Computed values

crystal; space group; case; functional; remark; result
HoIrSi(101) slab; Pnma; -; RPBE; -; "barrier to splitting adsorbed N2 in RPBE 0.99 eV; barrier to splitting gaseous N2 in RPBE 0.71 eV; energy of N2's fragments side by side in RPBE 0.05 eV; transition-state energy for splitting N2 in RPBE 0.71 eV; adsorption energy of whole N2 in RPBE -0.28 eV"
PrRuSn; Pnma; (101) surface; RPBE; on (101), nearest to Ru; "barrier to splitting adsorbed N2 in RPBE 1.84 eV; barrier to splitting gaseous N2 in RPBE 1.00 eV; energy of N2's fragments side by side in RPBE 0.29 eV; transition-state energy for splitting N2 in RPBE 1.00 eV"
Gd2Ru5B4(010) slab; Fmmm; -; RPBE; -; "barrier to splitting adsorbed N2 in RPBE 1.35 eV; barrier to splitting gaseous N2 in RPBE 0.11 eV; energy of N2's fragments side by side in RPBE -2.29 eV; transition-state energy for splitting N2 in RPBE 0.11 eV; adsorption energy of whole N2 in RPBE -1.24 eV"
Y3PdAg2In3(11-21) slab; P-6; -; RPBE; on the YPdAg side of (11−21), nearest to Y; "barrier to splitting adsorbed N2 in RPBE 1.07 eV; barrier to splitting gaseous N2 in RPBE 0.83 eV; energy of N2's fragments side by side in RPBE -0.65 eV; transition-state energy for splitting N2 in RPBE 0.83 eV"